First-principles data

Calculations on SnGe2O6 (C2) with MACE-MPA-0 (machine-learned potential) (remark: doubtful: the cell and its end members may not have kept one structure) yield a mixing energy relative to GeO2 and SnO2 in the R32 structure of -7.273 meV per atom.